At the r2SCAN level, In1 Se1 (I4/mmm, tetragonal) shows an electronic density of states near the Fermi level (within about 0.2 eV) of 0.204 states/eV per atom and an average band velocity magnitude at E_F of 3.132 10⁵ m/s. According to r2SCAN, Al2 N1 P1 (Pmn2_1, orthorhombic) (under biaxial strain of -2% in the (001) plane) has a maximum first-shell N–neighbour separation r_max of 1.995 Å and a perpendicular strain ε_⊥ along the (001) normal of 1.064 %.